{"compound": "tetragonal LiCdBN₂", "space_group": "I4̄m2, #119", "system": "lattice parameters set to LiMgBN₂ values", "method": "AM05+U", "C44 [GPa]": -18.69}
{"compound": "rhombohedral Ca₂NiPdO₆", "space_group": "R3, #146", "method": "PET-OMat-S (machine-learned potential)", "C44 [GPa]": 64.42, "VRH Poisson's ratio": 0.290, "longitudinal wave speed c_L in a polycrystal [km/s]": 6.052, "isotropic aggregate V_S [km/s]": 3.290, "Debye temperature derived from elastic moduli [K]": 473.8}
{"compound": "cubic VWFe₄", "space_group": "F4̄3m, #216", "method": "r2SCAN", "C44 [GPa]": 124.8, "maximum atom-resolved spin moment [μB]": 2.429, "VRH Poisson's ratio": 0.254, "longitudinal wave speed c_L in a polycrystal [km/s]": 5.865, "isotropic aggregate V_S [km/s]": 3.369, "Debye temperature derived from elastic moduli [K]": 479.7}
{"compound": "trigonal Pb₅CdSe₃Te₃", "space_group": "P3m1, #156", "method": "GFN1-xTB (tight binding)", "C44 [GPa]": 36.99, "VRH Poisson's ratio": 0.350, "longitudinal wave speed c_L in a polycrystal [km/s]": 3.498, "isotropic aggregate V_S [km/s]": 1.679, "Debye temperature derived from elastic moduli [K]": 185.3}
{"compound": "tetragonal ZnOsPd₆", "space_group": "P4/mmm, #123", "method": "MACE-MPA-0 (machine-learned potential)", "C44 [GPa]": 90.61, "VRH Poisson's ratio": 0.323, "longitudinal wave speed c_L in a polycrystal [km/s]": 4.660, "isotropic aggregate V_S [km/s]": 2.383, "Debye temperature derived from elastic moduli [K]": 322.1}
{"compound": "hexagonal LuIrAl", "space_group": "P6̄2m, #189", "method": "SevenNet-l3i5 (machine-learned potential)", "remark": "doubtful: it relaxed to a cell whose proportions differ from the given one's by over 8%", "C44 [GPa]": 26.90, "VRH Poisson's ratio": 0.425, "longitudinal wave speed c_L in a polycrystal [km/s]": 3.801, "isotropic aggregate V_S [km/s]": 1.371, "Debye temperature derived from elastic moduli [K]": 175.0}
{"compound": "rhombohedral IrRh₂CoAl₄", "space_group": "R3̄m, #166", "method": "MACE-MPA-0 (machine-learned potential)", "C44 [GPa]": 93.48, "VRH Poisson's ratio": 0.286, "longitudinal wave speed c_L in a polycrystal [km/s]": 6.255, "isotropic aggregate V_S [km/s]": 3.424, "Debye temperature derived from elastic moduli [K]": 481.1}
{"compound": "trigonal Cd₂HgSe₃", "space_group": "P3m1, #156", "method": "PET-OMAD-S (machine-learned potential)", "C44 [GPa]": 12.70, "VRH Poisson's ratio": 0.369, "longitudinal wave speed c_L in a polycrystal [km/s]": 3.301, "isotropic aggregate V_S [km/s]": 1.504, "Debye temperature derived from elastic moduli [K]": 165.5}
{"compound": "rhombohedral Ta₂W₃Ti₂", "space_group": "R3̄m, #166", "method": "PET-OMat-S (machine-learned potential)", "C44 [GPa]": 32.48, "VRH Poisson's ratio": 0.417, "longitudinal wave speed c_L in a polycrystal [km/s]": 4.057, "isotropic aggregate V_S [km/s]": 1.533, "Debye temperature derived from elastic moduli [K]": 202.3}
{"compound": "Ca2YSe3", "space_group": "P-3m1", "method": "MACE-MPA-0 (machine-learned potential)", "C44 [GPa]": 46.65, "VRH Poisson's ratio": 0.234, "longitudinal wave speed c_L in a polycrystal [km/s]": 4.865, "isotropic aggregate V_S [km/s]": 2.867, "Debye temperature derived from elastic moduli [K]": 321.6}
{"compound": "tetragonal Mg₅PrY₂", "space_group": "I4/mmm, #139", "method": "SevenNet-0 (machine-learned potential)", "C44 [GPa]": 20.69, "VRH Poisson's ratio": 0.329, "longitudinal wave speed c_L in a polycrystal [km/s]": 4.269, "isotropic aggregate V_S [km/s]": 2.155, "Debye temperature derived from elastic moduli [K]": 240.1}
{"compound": "cubic HfPdCdAl", "space_group": "F4̄3m, #216", "method": "HSE06", "C44 [GPa]": 46.93, "VRH Poisson's ratio": 0.417}
{"compound": "tetragonal CrRuPd₆", "space_group": "P4/mmm, #123", "method": "r2SCAN", "remark": "doubtful", "C44 [GPa]": 88.04, "VRH Poisson's ratio": 0.338, "longitudinal wave speed c_L in a polycrystal [km/s]": 4.895, "isotropic aggregate V_S [km/s]": 2.422, "Debye temperature derived from elastic moduli [K]": 329.5}
{"compound": "hexagonal Zr₂NiBiP", "space_group": "P6₃/mmc, #194", "method": "MACE-MPA-0 (machine-learned potential)", "C44 [GPa]": 47.45, "VRH Poisson's ratio": 0.322, "longitudinal wave speed c_L in a polycrystal [km/s]": 4.505, "isotropic aggregate V_S [km/s]": 2.308, "Debye temperature derived from elastic moduli [K]": 287.0}
{"compound": "trigonal Ti₂SiWC₄", "space_group": "P3m1, #156", "method": "MACE-MPA-0 (machine-learned potential)", "C44 [GPa]": 55.88, "VRH Poisson's ratio": 0.337, "longitudinal wave speed c_L in a polycrystal [km/s]": 6.681, "isotropic aggregate V_S [km/s]": 3.310, "Debye temperature derived from elastic moduli [K]": 478.1}
{"compound": "hexagonal Ba₃Ti₂O₃S₄", "space_group": "P6₃, #173", "method": "CHGNet 0.3.0 (machine-learned potential)", "C44 [GPa]": 11.38, "VRH Poisson's ratio": 0.358, "longitudinal wave speed c_L in a polycrystal [km/s]": 3.540, "isotropic aggregate V_S [km/s]": 1.664, "Debye temperature derived from elastic moduli [K]": 195.1}
{"compound": "Nb2MoNi", "space_group": "Fm-3m", "method": "PBEsol", "C44 [GPa]": 81.05, "VRH Poisson's ratio": 0.370, "longitudinal wave speed c_L in a polycrystal [km/s]": 5.673, "isotropic aggregate V_S [km/s]": 2.575, "Debye temperature derived from elastic moduli [K]": 348.2}
{"compound": "cubic Tl₂LiAlH₆", "space_group": "Fm3̄m, #225", "method": "PBEsol", "C44 [GPa]": 26.09, "optical transition energy (median) [eV]": 4.516, "VRH Poisson's ratio": 0.289, "longitudinal wave speed c_L in a polycrystal [km/s]": 3.175, "isotropic aggregate V_S [km/s]": 1.730, "Debye temperature derived from elastic moduli [K]": 252.8}
{"compound": "tetragonal Pt₂Cu₃", "space_group": "I4/mmm, #139", "method": "SevenNet-0 (machine-learned potential)", "C44 [GPa]": 80.18, "VRH Poisson's ratio": 0.372, "longitudinal wave speed c_L in a polycrystal [km/s]": 4.060, "isotropic aggregate V_S [km/s]": 1.833, "Debye temperature derived from elastic moduli [K]": 258.1}
{"compound": "rhombohedral Al₇As₃P₄", "space_group": "R3m, #160", "method": "SevenNet-l3i5 (machine-learned potential)", "C44 [GPa]": 31.47, "VRH Poisson's ratio": 0.295, "estimated Vickers hardness (empirical correlation) [GPa]": 5.524, "longitudinal wave speed c_L in a polycrystal [km/s]": 6.572, "isotropic aggregate V_S [km/s]": 3.544, "Debye temperature derived from elastic moduli [K]": 421.0}
{"compound": "tetragonal PtPdCuGa", "space_group": "P4mm, #99", "method": "PET-OMAD-S (machine-learned potential)", "C44 [GPa]": 78.40, "VRH Poisson's ratio": 0.352, "longitudinal wave speed c_L in a polycrystal [km/s]": 4.353, "isotropic aggregate V_S [km/s]": 2.078, "Debye temperature derived from elastic moduli [K]": 290.9}
{"compound": "cubic TiAgZn₂", "space_group": "Fm3̄m, #225", "method": "PBEsol", "C44 [GPa]": 82.35, "VRH Poisson's ratio": 0.325, "longitudinal wave speed c_L in a polycrystal [km/s]": 4.841, "isotropic aggregate V_S [km/s]": 2.465, "Debye temperature derived from elastic moduli [K]": 334.5}
{"compound": "trigonal FrKNaAs", "space_group": "P3̄m1, #164", "method": "PBEsol", "C44 [GPa]": 4.19, "VRH Poisson's ratio": 0.191, "longitudinal wave speed c_L in a polycrystal [km/s]": 1.919, "isotropic aggregate V_S [km/s]": 1.187, "Debye temperature derived from elastic moduli [K]": 114.8}
{"compound": "tetragonal Ba₂ZrS₂Te₂", "space_group": "I4/mmm, #139", "method": "SevenNet-0 (machine-learned potential)", "C44 [GPa]": 6.07, "VRH Poisson's ratio": 0.347, "longitudinal wave speed c_L in a polycrystal [km/s]": 3.336, "isotropic aggregate V_S [km/s]": 1.613, "Debye temperature derived from elastic moduli [K]": 169.4}
{"compound": "β-tricalcium dinitride", "method": "PET-MAD-S 1.6 (machine-learned potential)", "C44 [GPa]": 41.41, "VRH Poisson's ratio": 0.281, "longitudinal wave speed c_L in a polycrystal [km/s]": 6.817, "isotropic aggregate V_S [km/s]": 3.761, "Debye temperature derived from elastic moduli [K]": 475.1}
{"compound": "tetragonal Hf₂MoIn", "space_group": "P4/mmm, #123", "method": "MACE-MPA-0 (machine-learned potential)", "C44 [GPa]": 71.14, "VRH Poisson's ratio": 0.314, "longitudinal wave speed c_L in a polycrystal [km/s]": 4.361, "isotropic aggregate V_S [km/s]": 2.272, "Debye temperature derived from elastic moduli [K]": 279.1}
{"compound": "tetragonal K₂LaReN₄", "space_group": "I4̄, #82", "method": "PET-OMat-S (machine-learned potential)", "remark": "doubtful: it relaxed to a cell whose proportions differ from the given one's by over 8%", "C44 [GPa]": 18.57, "VRH Poisson's ratio": 0.350, "longitudinal wave speed c_L in a polycrystal [km/s]": 3.635, "isotropic aggregate V_S [km/s]": 1.746, "Debye temperature derived from elastic moduli [K]": 211.2}
{"compound": "rhombohedral La₂YAlO₆", "space_group": "R3̄, #148", "method": "SevenNet-0 (machine-learned potential)", "C44 [GPa]": 39.01, "VRH Poisson's ratio": 0.336, "longitudinal wave speed c_L in a polycrystal [km/s]": 5.704, "isotropic aggregate V_S [km/s]": 2.837, "Debye temperature derived from elastic moduli [K]": 398.9}
{"compound": "tetragonal NaGaS₂", "space_group": "I4̄2d, #122", "system": "lattice parameters set to AgGaS₂ values", "method": "PET-OMat-S (machine-learned potential)", "C44 [GPa]": 17.87, "VRH Poisson's ratio": 0.449, "longitudinal wave speed c_L in a polycrystal [km/s]": 4.816, "isotropic aggregate V_S [km/s]": 1.468, "Debye temperature derived from elastic moduli [K]": 177.4}
{"compound": "hexagonal CaMg₆Lu", "space_group": "P6̄m2, #187", "method": "MACE-MPA-0 (machine-learned potential)", "C44 [GPa]": 15.89, "VRH Poisson's ratio": 0.349, "longitudinal wave speed c_L in a polycrystal [km/s]": 4.204, "isotropic aggregate V_S [km/s]": 2.025, "Debye temperature derived from elastic moduli [K]": 230.6}
{"compound": "MgNiC2O6", "space_group": "R-3", "method": "PBEsol", "C44 [GPa]": 61.09, "maximum atom-resolved spin moment [μB]": 1.575, "VRH Poisson's ratio": 0.267, "longitudinal wave speed c_L in a polycrystal [km/s]": 7.701, "isotropic aggregate V_S [km/s]": 4.342, "Debye temperature derived from elastic moduli [K]": 690.8}
{"compound": "hexagonal RbLiCrO₄", "space_group": "P6₃, #173", "method": "PET-OMat-S (machine-learned potential)", "C44 [GPa]": 13.25, "VRH Poisson's ratio": 0.280, "longitudinal wave speed c_L in a polycrystal [km/s]": 4.003, "isotropic aggregate V_S [km/s]": 2.212, "Debye temperature derived from elastic moduli [K]": 284.0}